Computed values

Task: estimate the DFT-r2SCAN result for Ca2Ag2SeTeF2 [P4mm, no. 99].
Answer: volume 19.6 Å³/atom

Task: estimate the r²SCAN+D3(BJ) result for ScHfTaO6 [P42nm, no. 102].
Answer: relative permittivity ε_r (electronic contribution, averaged over directions) 4.676, directionally averaged long-wavelength refractive index 2.162 and birefringence (n_e − n_o) 0.119